Calculated properties

With DFT-HSE06, we obtain for the (001) SrMoO4 surface (space group P21/c) (3.5 Å film) a VBM depth below vacuum of 8.23 eV. Calculations on the (010) laurionite-type HPbOI surface (8.3 Å film) with vdW-DF-C09 yield a VBM depth below vacuum of 5.34 eV. Calculations on a nanosheet of Zr4SnSe10 (space group C2/m) (2 layers) with rVV10 yield a VBM depth below vacuum of 5.86 eV. With MS-PBEl, we obtain for the (010) ordered GeS0.4Se0.2Te0.4 surface (space group Cm) (4.0 Å film) a VBM depth below vacuum of 4.99 eV. With DFT-r2SCAN, we obtain for the (10-10) surface of GdPdSb (space group P63mc) (7.9 Å film) a VBM depth below vacuum of 4.42 eV. With DFT-HSE06, we obtain for the (11-20) YbAl2Si2 surface (space group P-3m1) (4.1 Å film) a VBM depth below vacuum of 4.60 eV. With DFT-HSE06, we obtain for a (110) surface slab of PbSbO2I (about 11 Å thick (on the ordered crystal's own axes)) a VBM depth below vacuum of 6.43 eV. With DFT (LDA), we obtain for a nanosheet of HMnCl3 a VBM depth below vacuum of 6.18 eV.